La2Sc2O4SeS in Amm2 by r2SCAN+rVV10 (remark: doubtful: it includes the strain energy of another functional's geometry) => enthalpy of mixing ΔH_mix from the Cmcm end members LaScO₂Se and LaScO₂S 2.724 meV per atom
In₃BNP₃ in Cm, No. 8 by GGA-PBEsol => mean atomic volume 19 Å³ per atom
Ti₂VMoC₄(112̄0) surface in R3m, No. 160, slab thickness = 7.5 Å by HSE06 hybrid DFT => E_vac − EF 4.0 eV
beta-ZrSi in Cmcm, In substituting for Si, 1 in 12 by HSE06 hybrid DFT => substitutional energy 1.8 eV
In₂SnBr₂I₂(001) surface in C2/m, No. 12, slab thickness = 15.0 Å by r2SCAN meta-GGA => ionisation energy 4.9 eV
Ga₅N₂PAs₂ in Cm, No. 8, neutral missing Ga atom (V_{Ga}) (next to 1 N), 30-atom supercell, referenced to the pure elements by SOGGA (remark: doubtful: it includes the strain energy of another functional's geometry) => formation energy 2.0 eV
Ag₃Al₅ in P2/m, No. 10, neutral Ag-on-Al antisite defect (Ag_{Al}) (next to 3 Ag and 9 Al), calculated in a cell of 32 atoms by HSE06 hybrid DFT => near-Fermi-level density of states (DOS, window half-width ≈ 0.4 eV) 0.264 states/eV per atom
Ca2CuO2Cl2 in I4/mmm, (100) surface, 3.8 Å film by GGA-PBEsol => near-Fermi-level density of states (DOS, window half-width ≈ 0.2 eV) 0.216 states/eV per atom
HfRhAl(001) surface in Pnma, No. 62, slab thickness = 11.2 Å by HSE06 hybrid DFT => calculated band gap 0.0 eV
CaPt₃B in P3̄1m, No. 162, neutral Ar interstitial (Arᵢ), calculated in a cell of 30 atoms by r2SCAN+SOC => near-Fermi-level density of states (DOS, window half-width ≈ 0.4 eV) 0.287 states/eV per atom
W3Ru in Pm-3n, V substituting for W, 1 in 24 by MS0 (remark: doubtful: it includes the strain energy of another functional's geometry) => substitutional energy -0.8 eV
BaRhIrSn₂ in I4̄m2, No. 119, Sr-on-Ba substitution (Sr_{Ba}), substitution level 1/5 by r2SCAN meta-GGA => near-Fermi-level density of states (DOS, window half-width ≈ 0.4 eV) 0.411 states/eV per atom
Rb2MgMnF6 in Fm-3m by PBEsol+DMFT => largest persistent d-electron local moment in the paramagnet 4.919 Bohr magnetons, maximum instantaneous local moment of a d shell 4.926 Bohr magnetons
Sr4HgPb2 in R-3m by HSE12 => calculated band gap 0.4 eV
Al10Ge2O19 in Cmc21, N substituting for O (site 15 of 15), 1 in 38 by GGA-PBEsol => total magnetic moment per cell 1 Bohr magnetons, max. atomic spin moment ms 0.588 Bohr magnetons
Ba2Mg3Ag in R-3m, Cs substituting for Ba, 1 in 8 by HISS => near-Fermi-level density of states (DOS, window half-width ≈ 0.4 eV) 0.710 states/eV per atom